Calculated properties

Task: estimate the RPBE result for a single Cu adatom at an Ge-substituted B-type step of Cu(111), with every second edge atom replaced by Ge (remark: the same calculation in r2SCAN+rVV10 missed its lab check on metal adatoms; the added element's arrangement is assumed).
Answer: energy change on adsorbing a free atom at the step's foot (negative if bound) -2.713 eV

Q: What does r²SCAN+rVV10 give for a single Rh adatom at an A step (with a square microfacet), with Cu in every second site of its edge, of Rh(111) (remark: this method missed its lab check on metal adatoms; the slab's magnetism may be an artefact; the added element's arrangement is assumed)?
A: The energy change on adsorbing a free atom at the step's foot (negative if bound) is -5.299 eV.